Formula  Symmetry  Case  Functional  Remark  Surface energy [J/m2]
CuVO3 (copper vanadium oxide)  Cm, no. 8  (010) surface plane, 11.0 Å slab  LDA  doubtful: it includes the strain energy of another functional's geometry  1.03
Hf3TaNb2C6 (hafnium tantalum niobium carbide)  C2/m, no. 12  (010) surface plane, 4.8 Å slab  r²SCAN+SOC  doubtful: it includes the strain energy of another functional's geometry  3.66
WRhPt3Ni  Cmcm  (110) surface, 8.1 Å film  PBEsol  -  2.55
Zn6S5Se  P31m, no. 157  (10-10) surface plane, 11.4 Å slab  PET-OMAD-S (machine-learned potential)  -  0.45
intermetallic Pt2Ga2Al  P-3m1, no. 164  (0001) surface plane, 10.3 Å slab  rev-vdW-DF2  doubtful: it includes the strain energy of another functional's geometry  1.27
Rb2VSe5 (rubidium vanadium selenide)  C2, no. 5  (001) surface plane, 4.9 Å slab  PBEsol  not the ground state  0.24
Ti3VAl2N2 (titanium vanadium aluminum nitride)  P3m1, no. 156  (11-20) surface plane, 4.4 Å slab  r2SCAN  -  2.30
intermetallic SrAgBi  F-43m, no. 216  (110) surface plane, 12.5 Å slab  LDA  doubtful: it includes the strain energy of another functional's geometry  0.73